Simulation summary

Within optB88-vdW, a (110) slab of Sn<sub>2</sub>Pb<sub>3</sub>SeTe<sub>4</sub> (space group I4/mmm) (t<sub>film</sub> = 6.3 Å) is found to have an electron affinity (EA) of 3.7 eV.